Computed values

Compound  Space group  System  Theory  Result
YPt4In4  P63/mmc  neutral point defect V(In), 4f position, fractional coordinates 1/3, 2/3, 0.54, indium-rich environment  r2SCAN  unrelaxed formation energy E_f 2.50 eV; total magnetic moment change ΔM 0.0 μ_B
(101) TiPt5Ga surface  P4/mmm  top layer half a plane of Pt, then Pt and Pt  r2SCAN  change in distance of the outermost Pt atoms from the slab midplane on relaxation -0.20 Å